We ran HSE06 band edges on the r2SCAN+rVV10 line-up on a shorted capacitor of wurtzite AlN (0001) between O-ended IrO2(101) electrodes (8 cation planes thick, rutile IrO2 strained to fit the film, single domain) (remark: this method missed its lab check; an electrode reconstructed; an interface reacted) and found that its Schottky barrier for electrons ΦBn (P away from the contact) is 3.55 eV, its Φn (P pointing toward the interface) is 3.13 eV, its Φp (P pointing away from the interface) is 2.11 eV and its φBp at the interface where P points from the film into the electrode is 2.52 eV. When a shorted BaTiO3-based FeCAP (P4mm phase, (001) orientation) with Au(001) electrodes (17 cation planes thick, ending in TiO2, fcc Au strained to fit the film, abrupt single-domain model) is calculated with RPBE on r2SCAN+rVV10 geometries (remark: the same calculation in HSE06 missed its lab check; sensitive to the k-mesh; carriers spilled into the film in r2SCAN+rVV10, so barriers and fields reflect a pinned band edge, not the interface), the Schottky barrier for electrons ΦBn (P away from the contact) is -0.10 eV, the Φn (P pointing toward the interface) is -0.26 eV, the Φp (P pointing away from the interface) is 1.98 eV and the φBp at the interface where P points from the film into the electrode is 2.14 eV. We ran TASK on r2SCAN+rVV10 geometries on a short-circuited Pt(111)/Hf0.5Zr0.5O2(001)/Pt(111) capacitor with a polar Pca2_1 film (8 cation planes in the ordered alloy film, lattice mismatch taken up by straining the fcc platinum, sharp-interface monodomain model, polarization relative to the cubic fluorite parent) (remark: the same calculation in HSE06 missed its lab check; the electrode is strained by up to 5.7%; an electrode reconstructed) and found that its Schottky barrier for electrons ΦBn (P away from the contact) is 3.26 eV, its Φn (P pointing toward the interface) is 3.40 eV, its Φp (P pointing away from the interface) is 2.07 eV and its φBp at the interface where P points from the film into the electrode is 1.93 eV. We ran HSE06 band edges on the r2SCAN+rVV10 line-up on a wurtzite-structured AlN(0001) thin film with molybdenum-terminated MoN(0001) top and bottom electrodes shorted together (8-cation-plane slab, MoN in the NiAs structure epitaxially strained to the slab, atomically abrupt contacts, no domain walls) (remark: this method missed its lab check) and found that its Schottky barrier for electrons ΦBn (P away from the contact) is 2.56 eV, its Φn (P pointing toward the interface) is 3.20 eV, its Φp (P pointing away from the interface) is 3.13 eV and its φBp at the interface where P points from the film into the electrode is 2.48 eV.